Within r²SCAN, Sr₂CoPtO₆(100) surface (space group I4/m, No. 87) (7.9 Å thick film) (remark: doubtful) is found to have a γ_surf of 1.08 J/m2. Within WC, Rb₃AuI₂(100) surface (space group I4/mmm, No. 139) (5.1 Å thick film) (remark: doubtful: it includes the strain energy of another functional's geometry) is found to have a γ_surf of 0.17 J/m2. Ti₄CoZn₃(110) surface (space group P4/mmm, No. 123) (8.5 Å thick film) was studied in PBEsol, where its γ_surf equals 2.01 J/m2. Within r2SCAN+D3(BJ), Au₃CuIn₂Sn₆(101̄0) surface (space group P3̄m1, No. 164) (3.8 Å thick film) is found to have a γ_surf of 0.65 J/m2. BaSr₄O₅(010) surface (space group C2/m, No. 12) (3.7 Å thick film) was studied in HISS (remark: doubtful: it includes the strain energy of another functional's geometry), where its γ_surf equals 0.89 J/m2. GaAlSb₂(110) surface (space group I4̄2d, No. 122) (13.0 Å thick film) was studied in PET-OMAD-S+D3(BJ) (machine-learned potential), where its γ_surf equals 0.82 J/m2. Within r²SCAN, La₂Rh₂In(100) surface (space group P4/mbm, No. 127) (11.4 Å thick film) is found to have a γ_surf of 1.04 J/m2. The (110) surface of ScPt2In (space group P4/mmm) (7.3 Å film) was studied in PET-MAD-S 1.6 (machine-learned potential), where its γ_surf equals 1.03 J/m2. Within HSE06, the (100) surface of InGeTe3 (space group P21/m) (11.1 Å film) (remark: doubtful: it includes the strain energy of another functional's geometry) is found to have a γ_surf of 0.01 J/m2. ZrPtSi₂(001) surface (space group Cmcm, No. 63) (7.8 Å thick film) was studied in r²SCAN, where its γ_surf equals 1.62 J/m2. ScCo₆Ge₆(101̄1) surface (space group P6/mmm, No. 191) (3.8 Å thick film) was studied in PET-MAD-S 1.6 (machine-learned potential), where its γ_surf equals 1.52 J/m2. The (10-10) surface of Zr3Pt2AuAl3 (space group P-62m) (17.7 Å film) was studied in rVV10 (remark: doubtful: it includes the strain energy of another functional's geometry), where its γ_surf equals 2.04 J/m2. Within HSE06, Sr₂Sn₂Bi(110) surface (space group Cmmm, No. 65) (8.7 Å thick film) (remark: doubtful: it includes the strain energy of another functional's geometry) is found to have a γ_surf of 0.56 J/m2. K₂MgGeSe₄(001) surface (space group I4̄2m, No. 121) (10.0 Å thick film) was studied in MACE-MPA-0 (machine-learned potential), where its γ_surf equals 0.65 J/m2. Within SevenNet-0 (machine-learned potential), the (110) surface of CoCuAl2 (space group Fm-3m) (6.1 Å film) is found to have a γ_surf of 1.18 J/m2. Within r2SCAN+rVV10, the (100) surface of LaRhNiSnAs (space group P4/nmm) (4.3 Å film) is found to have a γ_surf of 1.23 J/m2. Within PBEsol, RbZnP(112̄0) surface (space group P6₃/mmc, No. 194) (8.1 Å thick film) is found to have a γ_surf of 0.47 J/m2. Within LDA, the (001) surface of BaSn2O3 (space group Imma) (15.4 Å film) (remark: doubtful: it includes the strain energy of another functional's geometry) is found to have a γ_surf of 0.36 J/m2. Hg₃S₂Se(112̄0) surface (space group P3m1, No. 156) (8.4 Å thick film) was studied in r²SCAN (remark: doubtful: the cells may differ in a second way, such as a distortion that only some of them made, so their differences needn't come from the stated change), where its γ_surf equals 0.18 J/m2. Within WC, TiNi₂Al(110) surface (space group Fm3̄m, No. 225) (4.1 Å thick film) (remark: doubtful: it includes the strain energy of another functional's geometry) is found to have a γ_surf of 2.04 J/m2. Within HISS, Ti₃Nb₂Ru₅(101) surface (space group P4/mmm, No. 123) (6.0 Å thick film) (remark: doubtful: it includes the strain energy of another functional's geometry) is found to have a γ_surf of 3.26 J/m2. Ta₂V₂C₃(001) surface (space group C2/m, No. 12) (14.9 Å thick film) was studied in PET-OMAD-S (machine-learned potential), where its γ_surf equals 2.32 J/m2. Within PBEsol, BeAg₂SnS₄(100) surface (space group I4̄2m, No. 121) (13.1 Å thick film) is found to have a γ_surf of 0.69 J/m2. Cd₂Zn₂S₃Te(112̄0) surface (space group R3m, No. 160) (10.1 Å thick film) was studied in PET-OMat-S (machine-learned potential), where its γ_surf equals 0.12 J/m2. Within PBEsol, the (010) surface of Ni2B (space group Pnma) (9.6 Å film) is found to have a γ_surf of 2.65 J/m2. Ge₂C(110) surface (space group I4₁/amd, No. 141) (3.7 Å thick film) was studied in PBEsol, where its γ_surf equals 1.54 J/m2. Within HSE06, potassium trisulfide(100) surface (space group Cmc2₁, No. 36) (3.6 Å thick film) is found to have a γ_surf of 0.26 J/m2. CaZrIr₂Al(100) surface (space group I4̄m2, No. 119) (4.2 Å thick film) was studied in vdW-DF3-opt1 (remark: doubtful: it includes the strain energy of another functional's geometry), where its γ_surf equals 1.52 J/m2. Within PET-MAD-S 1.6 (machine-learned potential), magnesium silicide(101̄0) surface (space group P6̄2m, No. 189) (12.2 Å thick film) is found to have a γ_surf of 0.92 J/m2. YPd₂Si₂(100) surface (space group I4/mmm, No. 139) (10.2 Å thick film) was studied in r²SCAN, where its γ_surf equals 1.68 J/m2. Within HSE06, Ba₃FeSb₂O₆(101̄0) surface (space group P3̄m1, No. 164) (10.0 Å thick film) (remark: not the ground state; doubtful: it includes the strain energy of another functional's geometry) is found to have a γ_surf of 0.42 J/m2. Within r²SCAN, SrLaIr₂Ge₄(010) surface (space group Amm2, No. 38) (11.0 Å thick film) is found to have a γ_surf of 1.20 J/m2.